First-principles data

formula; space group; system; theory; remark; result
reaction RuO(OH)* + H* → RuO* + H2O* on Ru/Si-terminated CsCl-type RuSi(110); -; -; optB88-vdW//rev-vdW-DF2; "the same calculation in rev-vdW-DF2 missed its lab check; the saddle is only one stage's, and another may be higher; the barrier may be too low, as DFT didn't follow the whole path; DFT didn't follow the whole path"; activation barrier from reactants adsorbed at infinite separation 1.14 eV
4H-SiC; P63mc; F on C's site next to N on C's site, 4H polytype, charge -1, spin 1/2, on the hexagonal site of C and the quasi-cubic site of C, about C1 symmetry, nucleus: Si with 3 C at 1.88 to 1.96 Å and 1 F at 2.01 Å, with the most spin; HSE06; the isotropic part lacks core polarization; "smallest-magnitude principal value of the ²⁹Si hyperfine tensor -324 MHz; ²⁹Si principal hyperfine coupling constant (intermediate in magnitude) -327 MHz; ²⁹Si HF tensor principal value Aii (largest in magnitude) -412 MHz"
OH-terminated a-MoO3 (4.1 OH/nm²) as a model for molybdenum native oxide; -; reaction O-H* + Hf(NO3)4 → O-Hf(NO3)3* + HNO3, 1.46 nm² cell; ωB97M-V//r2SCAN+rVV10; "r2SCAN+rVV10 missed its lab check on barriers; one patch of a glass that a learned potential made"; "reaction barrier from the adsorbed state 0.79 eV; transition-state energy relative to the separated reactants -0.32 eV"
A-type La2O3; -; lanthanum vacancy, charge -2, spin 1/2, about Cs symmetry, nucleus: La with 8 O at 2.34 to 2.88 Å, 2.75 Å from the atom with the most spin; PBEsol on HSE06 geometries; "this charge is never the stable one; the state is in doubt"; site spin magnetisation (Voronoi-cell integration) -0.006 electrons
polar orthorhombic Hf0.5Zr0.5O2 (space group 29) with cation-site Ga at 12.5% and compensating O vacancies on 3.12% of the O sublattice; -; (001) film at -2% biaxial strain, one quasi-random Hf14Zr14Ga4O62 cell, single domain, axis 1 the long one and 3 along the polarization as counted from fluorite; LDA; not checked against measurements; "C44 70 GPa; C55 60 GPa; C66 86 GPa"
substitutional Y on the Hf site with a paired O vacancy at the 180° domain boundary on the (100) plane in polar Pca2₁ HfO2; -; with the tetragonal pattern kept and the polar layers in register, charge +1, defect at (0, 0, 0) and (0.25, -0.25, 0.25) of the non-polar parent's cell, 3-fold O site, one defect per 51 Å² of wall, wall moving with oxygen staying in its cation tetrahedron; HSE06 on r2SCAN+rVV10 geometries; "not checked against measurements; depends on the cell's width"; intrinsic domain-wall motion barrier (no defect) for the same wall area 0.337 eV
gaseous ReO3Me; -; name: methyltrioxorhenium; CCSD(T)//ωB97X-D3(BJ); -; vertical IE 11.96 eV
gas-phase dissociative ionization e⁻ + SiCpCl3 → SiCpCl2 + Cl⁺ + 2 e⁻; -; -; ωB97M-V//ωB97X-D3(BJ); not checked against measurements; thermochemical threshold at 0 K 17.83 eV
gaseous GaMe2(OH2)⁻; -; singlet, in loosely held pieces, anion of: aquadimethylgallium; ωB97X-D3(BJ); -; vibrational zero-point energy 2.486 eV
CCHCO adsorbed on Ru(10-15); -; -; rev-vdW-DF2; -; "q_ads (Bader) -1.16 e; ΔΦ_ads at an area of 1.35 nm² per adsorbate -0.04 eV; highest harmonic wavenumber of the adsorbate 3015 1/cm"
gas-phase dissociative electron attachment e⁻ + GaH3(NCMe) → GaH2(NCMe) + H⁻; -; NCMe: acetonitrile; CCSD(T)//ωB97X-D3(BJ); not checked against measurements; thermochemical threshold at 0 K 2.81 eV
interstitial O in amorphous In-Ga-Zn-O with an In:Ga:Zn atomic ratio of 1:2:1; -; at a site where it rests at charge 0 as a peroxide ion, with O bonded to Ga at 1.89 Å, Zn at 2.09 Å, and O bonded to Zn at 2.03 Å, In at 2.16 Å, Fermi level at the conduction band minimum, against ½O2; HSE06; "a learned potential made the glass; not checked against measurements, and a related check on crystals missed; a single hole may be bound too weakly; one site in one model; a lower form of another sort isn't counted"; formation energy in charge state -1 0.56 eV
AlN; -; magnesium substitutional on aluminum, charge -1, no free-carrier scattering, 1e20 defects/cm³, 300 K, relaxation-time approximation; r2SCAN + T-matrix and Boltzmann transport; "this method missed its lab check on dopants that give free carriers; the defect's scattering is probably a little low"; "phonon frequency f_50 at 50% of the accumulated κph 4.5 THz; mean free path below which phonons carry 50% of the heat 390 nm"
ZrCl4 on a suspended single layer of WSe2; -; coverage 0.66 per nm², intact; r2SCAN+rVV10; -; "adsorbate net charge from Bader analysis -0.02 e; adsorption-induced vacuum level shift 0.08 eV"
N_O in amorphous In-Ga-Zn-O (In:Ga:Zn = 5:1:3); -; at an O site originally bonded to In at 2.07 Å, Zn at 2.15 Å, In at 2.23 Å, In at 2.34 Å; HISS; "a learned potential made the glass; not checked against measurements, and a related check on crystals missed; one site in one model; may include the glass's own relaxation"; "charge-state transition level (+/−) under the CBM 0.79 eV; charge-state transition level (+/−) referenced to the VBM 2.33 eV"
outward diffusion of C at the Mo(110) surface; -; 1.8 C atoms/nm², from its most stable site 2.15 to 4.3 Å deep to that up to 2.15 Å deep; r2SCAN+rVV10 on rescaled rev-vdW-DF2 geometries; -; Ea (overall, without ZPE) 1.58 eV